Computed values

crystal, space group, case, method, EA [eV]
monoclinic SnGe2N4, No. 11, "(0 1 0) surface, 8.0 Å film", HSE06@PBE, 5.32